We ran LAK ΔSCF on r2SCAN geometries on an O atom (neighbours Ga at 1.89 Å (which has 4 O), Zn at 1.90 Å (4 O), In at 2.17 Å (4 O), In at 2.36 Å (6 O); 2.44 Å from the defect) at interstitial H (charge -1; as H on metal; nearest metals Zn at 1.9 Å, In at 2.0 Å, In at 2.2 Å, Zn at 3.2 Å and Ga at 3.3 Å) in amorphous indium gallium zinc oxide with an atomic ratio of In:Ga:Zn = 5:1:6 (remark: not checked against measurements; a learned potential made the glass; usually not the lowest form at this charge; without the cell's charged background, about 0.2 eV higher per unit of positive charge) and found that its core-level O 1s binding-energy shift (relative to its element's mean in the defect-free film) is 0.67 eV.

When tantalum at the hafnium position (TaHf) in HZO (space group Pc) (polar orthorhombic phase, Hf and Zr in alternate (001) planes, charge +1, atom: O with 1 Ta at 1.93 Å, 1 Hf at 2.22 Å and 1 Zr at 2.27 Å, 1.9 Å from the defect) is calculated with HSE06 ΔSCF on r2SCAN geometries (remark: such values missed their lab check), the core-level O 1s binding-energy shift (relative to the same site in the perfect crystal) is 0.59 eV and the core-level O 1s binding-energy shift (relative to the mean over O's sites in the perfect crystal) is 0.35 eV.

We ran PBEsol ΔSCF on HSE06 geometries on an O atom (bonded to 2 Hf at 1.93 to 1.94 Å with an angle of 154°; 5.7 Å from the defect's centre; 4.7 Å into the amorphous HfO2 from the interface) at an O vacancy (charge -1; spin moment 1 μB; 1.7 Å into the amorphous HfO2 from the interface) in a stack of a-HfO2 on a-Al2O3 (remark: atoms' shifts narrowly missed their lab check; one small model of the interface; the mean of any spin-split line; includes a wider rearrangement of the stack) and found that its core-level O 1s binding-energy shift (relative to the same atom without the defect) is 0.11 eV.

We ran r2SCAN ΔSCF on an O atom (bonded to 3 Al at 1.74 to 1.92 Å; 3.1 Å from the defect's centre; 3.5 Å into the amorphous Al2O3 from the electrode's outer plane) at interstitial N (1.3 Å outside the electrode's outer plane) in a stack of Mo(110)/amorphous Al2O3/Mo(110) with an excess of 6.2 O atoms nm⁻² (remark: atoms' shifts narrowly missed their lab check; one small model of the interface; the stack has a lower, rebuilt form; includes a wider rearrangement of the stack; the shift's zero is unsure by a few tenths of an eV) and found that its core-level O 1s binding-energy shift (relative to the mean line 3 to 5.5 Å from the metal in the amorphous Al2O3 without the defect) is -0.37 eV.

When an O atom (neighbours Ga at 1.98 Å (which has 4 O), Zn at 2.01 Å (4 O), In at 2.09 Å (5 O), Zn at 2.22 Å (5 O); 2.31 Å from the defect) at an O vacancy holding one H (charge -1; as H on metal; the missing O was bonded to 2 In and 1 Ga; nearest metals In at 1.4 Å, In at 2.1 Å, Ga at 2.7 Å, Ga at 3.2 Å and Zn at 3.2 Å) in reduced-density amorphous InGaZnO4 (ρ = 5.53 g cm⁻³) is calculated with HSE06 ΔSCF on r2SCAN geometries (remark: not checked against measurements; a learned potential made the glass; it may ionize in a larger cell; metals trap two of the electrons, and in HSE06 such forms are almost never as stable as charge +1; without the cell's charged background, about 0.2 eV higher per unit of positive charge), the core-level O 1s binding-energy shift (relative to its element's mean in the defect-free film) is -0.58 eV.

When an O atom (neighbours Ga at 1.93 Å (which has 4 O), Ga at 1.96 Å (4 O), Ga at 1.99 Å (4 O), In at 2.44 Å (4 O); 2.37 Å from the defect) at an O vacancy holding two H (charge 0; as two H on metals; the missing O was bonded to 2 In and 1 Ga; nearest metals In at 1.8 Å, Ga at 1.8 Å, In at 2.3 Å, Ga at 3.1 Å and Ga at 3.2 Å) in amorphous indium gallium zinc oxide with an atomic ratio of In:Ga:Zn = 1:3:2 is calculated with r2SCAN ΔSCF (remark: not checked against measurements; a learned potential made the glass), the core-level O 1s binding-energy shift (relative to its element's mean in the defect-free film) is 0.41 eV.

When an O atom (bonded to Al and 2 Ru of the surface) of reacted RuO4 (split into O2Ru (on Al and Ru) and 2 × O (on Al and Ru)) on clean RuAl(110) (1.00 nm⁻² coverage) is calculated with PBEsol ΔSCF on r2SCAN+rVV10 geometries (remark: not checked against measurements; other products may be lower), the core-level O 1s binding-energy shift (relative to O bonded to Ru in gaseous RuO4, after adding the adsorbate-free surface's work function) is -4.51 eV.

We ran HSE06 ΔSCF on an O atom (bonded to 3 Al at 1.77 to 2.00 Å; 2.2 Å from the defect's centre; 5.4 Å into the amorphous Al2O3 from the interface) at an O vacancy (charge +2; 5.1 Å into the amorphous Al2O3 from the interface) in a stack of a-Al2O3 on a-InGaZnO4 (remark: atoms' shifts narrowly missed their lab check; one small model of the interface; includes a wider rearrangement of the stack; the band offset between the layers probably has the wrong sign) and found that its core-level O 1s binding-energy shift (relative to the mean line inside the amorphous InGaZnO4 without the defect) is 1.61 eV.

When an O atom (bonded to 1 Al at 1.87 Å, 2 Hf at 2.08 to 2.56 Å and 1 Ti at 2.08 Å; bonded to the added Al; 2.0 Å into the monoclinic HfO2(010) from the electrode's outer plane) at Al on N's site (2.4 Å into the monoclinic HfO2(010) from the electrode's outer plane) in a stack of monoclinic HfO2(010) between TiN(001) electrodes with 3.7 more O per nm² is calculated with LAK ΔSCF on r2SCAN geometries (remark: atoms' shifts narrowly missed their lab check; one small model of the interface; includes a wider rearrangement of the stack; atoms move off their sites), the core-level O 1s binding-energy shift (relative to the same atom without the defect) is 0.86 eV.

We ran r2SCAN ΔSCF on HSE06 geometries on an O atom (bonded to 2 Si at 1.63 to 1.64 Å with an angle of 132°; 6.9 Å from the defect's centre; 6.0 Å into the amorphous SiO2 from the interface) at interstitial H (charge -1; 3.0 Å into the amorphous SiO2 from the interface) in a stack of amorphous HfO2 on amorphous SiO2 (remark: atoms' shifts narrowly missed their lab check; one small model of the interface; includes a wider rearrangement of the stack) and found that its core-level O 1s binding-energy shift (relative to the same atom without the defect) is -0.03 eV.

We ran LAK ΔSCF on r2SCAN geometries on an O atom (of a hydroxyl; neighbours Zn at 2.08 Å (which has 4 O), In at 2.24 Å (6 O), In at 2.24 Å (5 O); H at 0.971 Å; 0.97 Å from the defect) at interstitial H (charge -1; as a hydroxyl; nearest metals Zn at 2.4 Å, Zn at 2.4 Å, In at 2.6 Å, In at 2.7 Å and In at 2.9 Å) in amorphous indium gallium zinc oxide with an atomic ratio of In:Ga:Zn = 3:1:2 (remark: a learned potential made the glass; the structure isn't a minimum in HSE06; it may ionize in a larger cell; metals trap two of the electrons, and in HSE06 such forms are almost never as stable as charge +1; includes a lasting rearrangement of the glass; without the cell's charged background, about 0.2 eV higher per unit of positive charge) and found that its core-level O 1s binding-energy shift (relative to its element's mean in the defect-free film) is 1.55 eV.

We ran r2SCAN ΔSCF on r2SCAN+rVV10 geometries on an O atom (in C2H7HfO3Zn; bonded to H and Hf; accepting an H bond from O) of the adsorbed product of the step Hf-O-H* + ZnEt2 → Hf-O-ZnEt* + C2H6 (earlier: HfCl4 binds at O-H and loses Cl as HCl, then H2O replaces the grafted group's Cl with OH, releasing HCl (three times)) on (101) surface of α-cristobalite SiO2 with a single-silanol density of 4.9 nm⁻² (0.61 nm⁻² coverage) (remark: not checked against measurements; the product may have lower forms) and found that its core-level O 1s binding-energy shift (relative to O bonded to 2 H in gaseous H2O) is -2.17 eV, its initial-state part of the O 1s shift (relative to O bonded to 2 H in gaseous H2O) is 0.37 eV and its final-state (screening) part of the O 1s shift (relative to O bonded to 2 H in gaseous H2O) is -2.54 eV.

When an O atom (bonded to 3 W of the surface) of reacted MoOCl4 (split into Cl2Mo (on W), O (on W) and 2 × Cl (on W)) on bare W(110) (coverage 0.88 per nm²) is calculated with RPBE ΔSCF on r2SCAN+rVV10 geometries (remark: not checked against measurements; other products may be lower), the core-level O 1s binding-energy shift (relative to O bonded to Mo in gaseous MoOCl4, after adding the adsorbate-free surface's work function) is -3.63 eV.

When an O atom (bonded to 2 Al at 1.82 to 1.90 Å and 1 Ga at 1.90 Å; 1.0 Å into the amorphous Al2O3 from the interface at the Ga face (0001) of GaN) in a stack of Al2O3/GaN(0001) is calculated with PBEsol ΔSCF on HSE06 geometries (remark: atoms' shifts narrowly missed their lab check; one small model of the interface; the glass has partly ordered), the core-level O 1s binding-energy shift (relative to the mean line inside the amorphous Al2O3) is -0.51 eV, the initial-state part of the O 1s shift (relative to the mean line inside the amorphous Al2O3) is 0.12 eV and the final-state (screening) part of the O 1s shift (relative to the mean line inside the amorphous Al2O3) is -0.63 eV.

We ran PBEsol ΔSCF on HSE06 geometries on an O atom (bonded to 1 Si at 1.62 Å and 2 In at 2.25 to 2.32 Å; 4.1 Å from the defect's centre; 0.5 Å into the amorphous InGaZnO4 from the interface) at an O vacancy with added H (charge +1; 2.8 Å into the amorphous SiO2 from the interface) in a stack of model 2 of the amorphous SiO2/amorphous InGaZnO4 heterostructure (remark: atoms' shifts narrowly missed their lab check; one small model of the interface; atoms move off their sites) and found that its core-level O 1s binding-energy shift (relative to the mean line inside the amorphous InGaZnO4 without the defect) is 0.93 eV, its initial-state part of the O 1s shift (relative to the mean line inside the amorphous InGaZnO4 without the defect) is 0.29 eV and its final-state (screening) part of the O 1s shift (relative to the mean line inside the amorphous InGaZnO4 without the defect) is 0.64 eV.

We ran HSE06 ΔSCF on r2SCAN+rVV10 geometries on an O atom (bonded to H and C, and to Al of the surface) of intact adsorbed MeOH on clean (0001) face of Al2O3 in the alpha phase (0.73 nm⁻² coverage) (remark: not checked against measurements) and found that its core-level O 1s binding-energy shift (relative to O bonded to H and C in gaseous MeOH) is 1.22 eV.

We ran HSE06 ΔSCF on r2SCAN geometries on an O atom (neighbours Zn at 2.01 Å (which has 4 O), In at 2.11 Å (5 O), In at 2.11 Å (6 O); 2.48 Å from the defect) at an O vacancy holding one H (charge -1; as H on metal; the missing O was bonded to 3 In and 1 Zn; nearest metals Zn at 1.8 Å, In at 1.8 Å, In at 2.2 Å, Zn at 2.9 Å and In at 3.2 Å) in amorphous In-Zn oxide (In:Zn = 2:1) (remark: not checked against measurements; a learned potential made the glass; it may ionize in a larger cell; metals trap two of the electrons, and in HSE06 such forms are almost never as stable as charge +1; without the cell's charged background, about 0.2 eV higher per unit of positive charge) and found that its core-level O 1s binding-energy shift (relative to its element's mean in the defect-free film) is -0.87 eV.

We ran PBEsol ΔSCF on r2SCAN+rVV10 geometries on an O atom (bonded to H and C; donating an H bond to O) of intact adsorbed acetylacetone (enol) on bare CoSi2(111) slab whose topmost trilayer is Si–Co–Si (0.91 nm⁻² coverage) (remark: not checked against measurements) and found that its core-level O 1s binding-energy shift (relative to O bonded to H and C in gaseous Hacac, after adding the adsorbate-free surface's work function) is -0.61 eV.

When an O atom (bonded to 1 Si at 1.55 Å; 2.9 Å from the defect's centre; 3.7 Å into the amorphous SiO2 from the interface) at a Si dangling bond (backed by three O) with added O (charge -1; 3.0 Å into the amorphous SiO2 from the interface) in a stack of SiO2/Si(001) is calculated with PBEsol ΔSCF on HSE06 geometries (remark: atoms' shifts narrowly missed their lab check; one small model of the interface; a bond of the stack has broken), the core-level O 1s binding-energy shift (relative to the same atom without the defect) is -3.86 eV, the initial-state part of the O 1s shift (relative to the same atom without the defect) is -3.05 eV and the final-state (screening) part of the O 1s shift (relative to the same atom without the defect) is -0.81 eV.

When an O atom (bonded to 3 Cu of the surface) of the adsorbed product of the step RuO4 → RuO3* + O* on clean Cu(111) (1.14 nm⁻² coverage) is calculated with PBEsol ΔSCF on r2SCAN+rVV10 geometries (remark: not checked against measurements; the product may have lower forms), the core-level O 1s binding-energy shift (relative to O bonded to Ru in gaseous RuO4, after adding the adsorbate-free surface's work function) is -5.43 eV.

We ran r2SCAN ΔSCF on an O atom (neighbours In at 2.14 Å (which has 6 O), In at 2.19 Å (6 O), In at 2.21 Å (6 O), In at 2.35 Å (5 O); 3.03 Å from the defect) at interstitial H (charge -1; as H on metal; nearest metals In at 1.7 Å, In at 2.1 Å, In at 3.1 Å, In at 3.5 Å and Ga at 4.0 Å) in amorphous indium gallium zinc oxide with an atomic ratio of In:Ga:Zn = 3:1:1 (remark: not checked against measurements; a learned potential made the glass; usually not the lowest form at this charge; includes a lasting rearrangement of the glass; without the cell's charged background, about 0.2 eV higher per unit of positive charge) and found that its core-level O 1s binding-energy shift (relative to its element's mean in the defect-free film) is -0.63 eV.

We ran r2SCAN ΔSCF on an O atom (of a hydroxyl; neighbours In at 2.12 Å (which has 5 O), In at 2.23 Å (6 O), In at 2.25 Å (6 O); H at 0.984 Å; 0.98 Å from the defect) at interstitial H (charge -1; as a hydroxyl; nearest metals In at 2.6 Å, In at 2.6 Å, In at 2.6 Å, In at 2.8 Å and In at 3.1 Å) in a-InGaO (In:Ga = 3:1) (remark: a learned potential made the glass; it may ionize in a larger cell; metals trap two of the electrons, and in HSE06 such forms are almost never as stable as charge +1; includes a lasting rearrangement of the glass; without the cell's charged background, about 0.2 eV higher per unit of positive charge) and found that its core-level O 1s binding-energy shift (relative to its element's mean in the defect-free film) is 1.19 eV.

When an O atom (neighbours Ga at 1.90 Å (which has 4 O), Ga at 1.93 Å (5 O), Ga at 1.93 Å (4 O)) in Ga2O3 in the amorphous state (sample 2, generated by quenching, no defect introduced) is calculated with HSE06 ΔSCF on r2SCAN geometries (remark: not checked against measurements; a learned potential made the glass), the core-level O 1s binding-energy shift (relative to its element's mean in the defect-free film) is 0.38 eV.

We ran HSE06 ΔSCF on an O atom (bonded to 3 Hf at 2.01 to 2.18 Å; 3.7 Å from the defect's centre; 3.1 Å into the amorphous HfO2 from the interface) at an O vacancy (charge +1; spin moment 1 μB; 0.9 Å into the amorphous HfO2 from the interface) in a stack of HfO2 on Si(001) (remark: atoms' shifts narrowly missed their lab check; one small model of the interface; the mean of any spin-split line) and found that its core-level O 1s binding-energy shift (relative to the mean line inside the amorphous HfO2 without the defect) is 0.31 eV.

We ran r2SCAN ΔSCF on r2SCAN+rVV10 geometries on an O atom (in OH; bonded to H, and to C of the surface) of reacted atomic O (turned into OH (with H from the slab, on C)) on H-terminated 4H-SiC(000-1) (one H per surface C) (1.02 nm⁻² coverage) (remark: not checked against measurements; other products may be lower) and found that its core-level O 1s binding-energy shift (relative to O bonded to 2 H in gaseous H2O) is -3.84 eV, its initial-state part of the O 1s shift (relative to O bonded to 2 H in gaseous H2O) is -0.45 eV and its final-state (screening) part of the O 1s shift (relative to O bonded to 2 H in gaseous H2O) is -3.39 eV.

We ran PBEsol ΔSCF on r2SCAN+rVV10 geometries on an O atom (bonded to H and C, and to Zr of the surface) of intact adsorbed acetic acid on pristine monoclinic ZrO2(-111) (0.75 nm⁻² coverage) (remark: not checked against measurements; at best metastable, as a reacted form is lower) and found that its core-level O 1s binding-energy shift (relative to O bonded to H and C in gaseous AcOH) is -1.72 eV.

We ran HSE06 ΔSCF on r2SCAN+rVV10 geometries on an O atom (in Cl2HMoO; bonded to Mo) of reacted MoO2Cl2 (split into Cl2HMoO (with H from the slab, on Ge) and O (on Si)) on Si0.5Ge0.5(100)(2×1) surface with one hydrogen atom bonded to each end of every dimer (0.82 nm⁻² coverage) (remark: not checked against measurements; one random arrangement of the alloy; other products may be lower; less sure, as electrons probably drifted into a level that the hole pulls down) and found that its core-level O 1s binding-energy shift (relative to O bonded to Mo in gaseous MoO2Cl2) is -2.36 eV.

When an O atom (of a hydroxyl; neighbours Zn at 2.11 Å (which has 4 O), In at 2.22 Å (4 O), In at 2.26 Å (7 O); H at 0.967 Å; 0.97 Å from the defect) at interstitial H (charge -1; as a hydroxyl; nearest metals Ga at 2.4 Å, In at 2.5 Å, In at 2.6 Å, Zn at 2.7 Å and In at 3.0 Å) in amorphous In-Ga-Zn oxide (In:Ga:Zn = 2:1:1) is calculated with HSE06 ΔSCF on r2SCAN geometries (remark: a learned potential made the glass; it may ionize in a larger cell; metals trap two of the electrons, and in HSE06 such forms are almost never as stable as charge +1; without the cell's charged background, about 0.2 eV higher per unit of positive charge), the core-level O 1s binding-energy shift (relative to its element's mean in the defect-free film) is 0.62 eV.

We ran r2SCAN ΔSCF on HSE06 geometries on an O atom (bonded to 2 Al at 1.75 to 1.91 Å and 1 In at 2.21 Å; 2.5 Å from the defect's centre; 0.9 Å into the amorphous Al2O3 from the interface) at an O vacancy (charge 0; 0.1 Å into the amorphous In3GaZn2O8 from the interface) in a stack of amorphous Al2O3 on amorphous In3GaZn2O8 (remark: atoms' shifts narrowly missed their lab check; one small model of the interface; not converged with the cell's size; includes this model's interface dipole) and found that its core-level O 1s binding-energy shift (relative to the mean line inside the amorphous In3GaZn2O8 without the defect) is 0.45 eV.

We ran r2SCAN ΔSCF on an O atom (neighbours Zn at 1.91 Å (which has 4 O), Zn at 1.96 Å (4 O), Zn at 2.00 Å (4 O), Zn at 2.11 Å (4 O); 3.46 Å from the defect) at an O vacancy holding one H (charge +1; as H on metal; the missing O was bonded to 4 Zn; nearest metals Zn at 2.1 Å, Zn at 2.3 Å, Zn at 2.4 Å, Zn at 2.6 Å and Zn at 3.3 Å) in amorphous indium gallium zinc oxide with an atomic ratio of In:Ga:Zn = 1:1:4 (remark: not checked against measurements; a learned potential made the glass; includes a lasting rearrangement of the glass; without the cell's charged background, about 0.2 eV higher per unit of positive charge) and found that its core-level O 1s binding-energy shift (relative to its element's mean in the defect-free film) is 0.05 eV.

When an O atom (bonded to 1 Si at 1.63 Å, 1 Hf at 2.17 Å and 1 Zr at 2.18 Å; 0.1 Å into the amorphous SiO2 from the interface) in a stack of (100)-oriented orthorhombic Hf0.5Zr0.5O2 on amorphous SiO2 is calculated with PBEsol ΔSCF on HSE06 geometries (remark: atoms' shifts narrowly missed their lab check; one small model of the interface; the alloy is an ordered stand-in; includes this model's interface dipole), the core-level O 1s binding-energy shift (relative to the mean line inside the orthorhombic Hf0.5Zr0.5O2) is 0.42 eV, the initial-state part of the O 1s shift (relative to the mean line inside the orthorhombic Hf0.5Zr0.5O2) is -0.27 eV and the final-state (screening) part of the O 1s shift (relative to the mean line inside the orthorhombic Hf0.5Zr0.5O2) is 0.69 eV.

When an O atom (bonded to 2 Zr at 2.10 to 2.33 Å and 2 Hf at 2.15 to 2.20 Å; 4.1 Å into the orthorhombic Hf0.5Zr0.5O2 from the electrode's outer plane that the polarization points towards) in a stack of W(001)/o-Hf0.5Zr0.5O2/W(001) capacitor with an excess of 6.0 O/nm² is calculated with LAK ΔSCF on r2SCAN geometries (remark: atoms' shifts narrowly missed their lab check; one small model of the interface; the stack has a lower, rebuilt form; the shift's zero is unsure by a few tenths of an eV), the core-level O 1s binding-energy shift (relative to the mean line 3 to 5.5 Å from the metal in the orthorhombic Hf0.5Zr0.5O2) is 0.34 eV.